NaBaCeAsO6 (F-43m)
functional: PBEsol
lattice constant a: 8.130 Å

LaAlO3(100) surface (I4/mcm, No. 140), 5.4 Å thin film
functional: PBE+D3(BJ)
electron affinity: 2.11 eV

rock-salt AgCl
functional: PBEsol
lattice constant a: 5.444 Å
measured: a = 5.54 Å

NbMoS3Se (P3m1, No. 156), Te_S center (site 2 of 3), 1 in every 12 substituted
functional: PBE+D3(BJ)
substitution energy: 0.99 eV

Ni4AuCuSn2 (R-3m, No. 166), Ni_Sn^{×} center, vs. pure elements, 32 atoms/cell
functional: LDA
remark: doubtful: it includes the strain energy of another functional's geometry
defect formation energy: 1.74 eV

ZrMoS4 (P-6m2, No. 187), As_S center (next to 3 Zr), 1 in every 16 substituted
functional: GFN1-xTB (tight binding)
remark: doubtful: it relaxed to a cell whose proportions differ from the given one's by over 8%
density of states within about 0.4 eV of the Fermi level: 0.350 states/eV per atom

Ta2W2Mo3 (C2/m), (110) surface, 13.1 Å film
functional: LDA
work function: 4.73 eV

C40 TaSi2 (P6422), (0001) surface, 4.4 Å film
functional: PBE
work function: 4.36 eV
measured: TaSi2 (P6222): work function 4.71 eV (298 K)

YInN2 (P4/mmm), (110) surface, 7.2 Å film
functional: PET-OMAD-S (machine-learned potential)
surface energy: 0.96 J/m²

HfZrO4(100) surface (Pmmn, No. 59), 3.6 Å thin film
functional: PBE0@PBE
calculated band gap: 6.24 eV

VPtNi(001) surface (C2/c, No. 15), 4.3 Å thin film
functional: PET-OMat-S (machine-learned potential)
surface energy: 1.98 J/m²

Fe6ZnHgC2 (Fm-3m, No. 225)
functional: PBEsol
remark: doubtful: it includes the strain energy of another functional's geometry
energy of mixing from Fe3ZnC and Fe3HgC in the Pm-3m structure: 7.459 meV/atom

Al4As3F3 (Cm)
functional: PET-MAD-S 1.6 (machine-learned potential)
lowest optical phonon at the zone centre (negative if imaginary): -31.19 cm⁻¹

Pd2AuSn2 (P3m1, No. 156), Al_Sn center (6-fold site), 1 in every 12 substituted
functional: PBE
remark: doubtful
density of states within about 0.4 eV of the Fermi level: 0.315 states/eV per atom

LiFe6Si2Ge2 (R3m, No. 160)
functional: PBEsol
density: 6.866 g/cm³
mean distance to the nearest neighbour: 2.401 Å
lattice constant a: 4.905 Å
lattice constant c: 18.92 Å
mean distance from Ge to its 6 nearest neighbours: 2.438 Å
mean distance from Si to its 6 nearest neighbours: 2.420 Å

As2Se2S, isolated sheet
functional: WC
remark: doubtful: it includes the strain energy of another functional's geometry
energy of mixing from As2Se3 and As2S3 as such sheets: -5.497 meV/atom

SnSi4C3Ge2 (P3m1, No. 156), Si_Ge^{×} center (3-fold site), vs. pure elements, 30 atoms/cell
functional: LDA
remark: doubtful: it includes the strain energy of another functional's geometry
defect formation energy: -0.21 eV

ScAlGa (Imma, No. 74)
functional: LDA
remark: doubtful: it includes the strain energy of another functional's geometry
energy of mixing from ScAl2 and ScGa2 in the Fd-3m structure: -26.33 meV/atom

In5P2AsSb2(11-20) surface (R3m, No. 160), 4.4 Å thin film
functional: MACE-MPA-0+D3(BJ) (machine-learned potential)
surface energy: 0.54 J/m²

Cu2STe (P4mm, No. 99), isolated sheet, 1-layer
functional: PBE+D3(BJ)
density of states within about 0.2 eV of the Fermi level: 0.515 states/eV per atom

Na2ZnHfO4 (C2/m), (010) surface, 4.7 Å film
functional: SevenNet-l3i5 (machine-learned potential)
surface energy: 1.49 J/m²

CdHg2Te3 (C2, No. 5), Mg_Hg center, 1 in every 8 substituted
functional: PET-OMat-S (machine-learned potential)
substitution energy: -1.18 eV

KCdSb(100) surface (P4/nmm, No. 129), 19.2 Å thin film
functional: r²SCAN
ionization potential: 3.34 eV

Hf2NbN3(10-10) surface (P-3m1, No. 164), 5.5 Å thin film
functional: PET-OMat-S (machine-learned potential)
surface energy: 2.19 J/m²